Computed values

[optB88-vdW//rev-vdW-DF2] elementary step MoF₂* → MoF* + F* on I-covered Mo(110) with 6.2 preadsorbed I atoms per nm², A = 1.12 nm² (remark: the same calculation in rev-vdW-DF2 missed its lab check on clean surfaces' barriers; the saddle has no imaginary mode on a rigid slab): reaction barrier measured from the adsorbed reactant = 0.49 eV, Ea,rev (from separately adsorbed products) = 0.66 eV, transition-state destabilisation relative to the clean surface, both energies referenced to the gas (positive = less stable) = 0.91 eV
[RPBE//rev-vdW-DF2] C–H bond cleavage in adsorbed 1,3-cyclohexadiene to give cyclo[CH₂CHCHCHCHCH]* and H* on Ru(10-11), chd: 1,3-cyclohexadiene (remark: the top lies below the separated reactants or products): reaction barrier measured from the adsorbed reactant = -0.15 eV, transition-state energy referenced to the vapor-phase reactant = -1.04 eV